{"compound": "missing nitrogen atom with 2 added fluorine atoms near the interface of SiO2 with the polar faces of GaN", "system": "at a depth of 1.3 Å in GaN, measured from interface 1 between its Ga face (0001) and SiO2", "method": "HISS", "remark": "one site in one model; the defect moves or rebonds away from this site; includes a wider rearrangement of the stack; a lower state of another sort isn't counted; its rebonding leaves an atom further out short of a bond; not checked against measurements", "binding energy relative to 2 free F atoms (positive if bound), Fermi level at the VBM of GaN [eV]": 4.69, "E_bind (positive = bound) referenced to 2 F atoms in vacuum, E_F = (E_VBM + E_CBM)/2 of GaN [eV]": 8.75}
{"compound": "regular Si-Si bond with added 2 F near the interface of SiO2 on relaxed Si0.5Ge0.5(001)", "system": "at a depth of 0.7 Å in the Si0.5Ge0.5 from interface 2", "method": "HISS", "remark": "one site in one model; not checked against measurements", "binding energy against dissociation into 2 free F atoms (positive = bound), with charge 0 conserved [eV]": 9.36, "binding energy relative to 2 free F atoms (positive if bound), Fermi level at the VBM of Si0.5Ge0.5 [eV]": 9.36, "E_bind (positive = bound) referenced to 2 F atoms in vacuum, E_F = (E_VBM + E_CBM)/2 of Si0.5Ge0.5 [eV]": 9.36, "binding energy vs. 2 free F atoms (bound if > 0), Fermi energy at the conduction-band minimum of Si0.5Ge0.5 [eV]": 9.36}